Crystal, Case, Theory, Remark, Result
protonolysis reaction SiFI3(g) + HI(g) → SiI4(g) + HF(g), -, PBE0-D3(BJ)//ωB97X-D3(BJ), the same calculation in ωB97M-V missed its lab check on activation energies, activation enthalpy ΔH‡ at 298 K for the singlet pathway from isolated reactants 167.1 kJ/mol
protonolysis reaction WOCl4(g) + CH3CH2OH(g) → WO(CH3CH2O)Cl3(g) + HCl(g), -, ωB97M-V//ωB97X-D3(BJ), this method missed its lab check on activation energies, activation enthalpy ΔH‡ at 298 K for the singlet pathway from isolated reactants -11.2 kJ/mol
protonolysis reaction SiBr3F(g) + HF(g) → SiBr2F2(g) + HBr(g), -, ωB97M-V//ωB97X-D3(BJ), this method missed its lab check on activation energies, activation enthalpy ΔH‡ at 298 K for the singlet pathway from isolated reactants 104.6 kJ/mol
gas-phase silylation NbH3Cp2 + Si2H6 → NbH2(SiH3)Cp2 + SiH4, -, r²SCAN-D4//ωB97X-D3(BJ), not checked against measurements, activation enthalpy ΔH‡ at 298 K for the singlet pathway from isolated reactants 179.2 kJ/mol
the gas-phase ligand exchange SiBr4 + SiCl4 → SiBr3Cl + SiBrCl3, -, r²SCAN-D4//ωB97X-D3(BJ), not checked against measurements, activation enthalpy ΔH‡ at 298 K for the singlet pathway from isolated reactants 210.1 kJ/mol
protonolysis reaction TaF5(g) + PH3(g) → Ta(PH2)F4(g) + HF(g), -, PW6B95-D3(BJ)//ωB97X-D3(BJ), the same calculation in ωB97M-V missed its lab check on activation energies; the saddle lies below the separated products, activation enthalpy ΔH‡ at 298 K for the singlet pathway from isolated reactants 115.5 kJ/mol
the gas-phase silylation YCp3 + SiH4 → Y(SiH3)Cp2 + CpH, -, r²SCAN-D4//ωB97X-D3(BJ), not checked against measurements; the saddle lies below the separated products, activation enthalpy ΔH‡ at 298 K for the singlet pathway from isolated reactants 97.5 kJ/mol
gas-phase ligand exchange MoHCp(CO)3 + AlCl3 → MoCpCl(CO)3 + AlHCl2, -, PW6B95-D3(BJ)//ωB97X-D3(BJ), not checked against measurements; the saddle lies below the separated products, activation enthalpy ΔH‡ at 298 K for the singlet pathway from isolated reactants 59.7 kJ/mol
gas-phase reaction MoCp2 + Si(NH2)(OSiH3)3 → MoH(NHSi(OSiH3)3)Cp2, second reactant: a molecular model of an amino group on oxide; surface modeled: silicon oxynitride, ωB97M-V//ωB97X-D3(BJ), not checked against measurements, enthalpic barrier at 298 K from infinitely separated reactants along the triplet reaction path 132.9 kJ/mol
protonolysis reaction SiHCl3(g) + CH3C(O)OH(g) → SiCl3OC(CH3)(O)(g) + H2(g), -, PW6B95-D3(BJ)//ωB97X-D3(BJ), the same calculation in ωB97M-V missed its lab check on activation energies, activation enthalpy ΔH‡ at 298 K for the singlet pathway from isolated reactants 77.5 kJ/mol
AlH(CH2)(CH3) + CHF3 abstraction channel of the gas-phase AlH(CH3)2 + CF3 reaction, -, ωB97M-V//ωB97X-D3(BJ), this method missed its lab check on activation energies, "enthalpy of activation at 298 K (doublet pathway, from separated reactants) 27.0 kJ/mol"
the gas-phase oxidative addition Rh(acac) + HF → RhH(acac)F, acac: acetylacetonate, r²SCAN-D4//ωB97X-D3(BJ), the same calculation in ωB97M-V missed its lab check on activation energies; a ground state's spin is unsure, enthalpic barrier at 298 K from infinitely separated reactants along the triplet reaction path 3.9 kJ/mol